Computed values

amorphous SiO2 surface with 4.1 fluorine atoms per square nanometer, etch step (*O)2SiF2 + H2O(g) → (*O)SiF2(OH) + *OH (H2O breaking the Si-O back bond; once the site has reacted with 1 HF), Si site with initial bond lengths Si-F 1.56, 1.57 Å and Si-O 1.60, 1.60 Å, breaking the 1.60 Å bond, 1.45 nm² cell by r2SCAN+rVV10 (remark: one patch of a glass that a learned potential made; one site of one small amorphous model; the surface is metastable, as it has a lower form) → d(Si–O) of the new bond in the product 1.62 Å, d(O–H) of the new bond in the product 0.98 Å